Calculated properties

At the PET-OMAD-S (machine-learned potential) level, B2Al3InN6 (space group P1) (remark: without LO-TO splitting) shows a highest-frequency Γ mode without LO–TO splitting of 913 cm-1.